Simulation summary

LDA run on tetragonal Ag2ZnPbTe4 (space group I-42m, No. 121), at 4 GPa finished: density of states within about 0.2 eV of the Fermi level = 0.253 states/eV per atom
PBE0-1/3 run on CdZn4STe4 (space group I-4) finished: computed band gap = 3.26 eV
LDA run on cubic Rh7Ga (space group Fm-3m, No. 225) finished: density of states within about 0.2 eV of the Fermi level = 1.066 states/eV per atom
rVV10 run on rhombohedral HfSn2Te6 (space group R-3, No. 148), at 2 GPa finished: density of states within about 0.2 eV of the Fermi level = 0.759 states/eV per atom